{"compound": "V5Sb4", "space_group": "I4/m, No. 87", "method": "PBEsol", "enthalpy of formation [eV per atom]": -0.17}
{"compound": "RuNbTa2", "space_group": "Fm-3m, No. 225", "method": "r2SCAN", "specific surface energy of the easiest face in its most favourable termination [J/m²]": 2.58}
{"compound": "BiLa7Rb24Sb16O48", "space_group": "P-3m1, No. 164", "method": "r2SCAN", "magnetic moment [μB per atom]": 0.00}
{"compound": "Ag2In2Se3S", "space_group": "C2", "method": "HSE06", "calculated electronic band gap [eV]": 1.17}